Computed values

[r²SCAN+rVV10] BiAsO4 (bismuth arsenate) (No. 141): net moment = 0.0 μB/atom
[DFT-r2SCAN] LiTaPt2 (No. 8): energy of formation = -0.6 eV/atom
[r²SCAN+rVV10] NiPtCl6 (R-3): bulk modulus = 51 GPa
[DFT-HSE06] Co4F15 (No. 1): band gap by HSE06 = 2.27 eV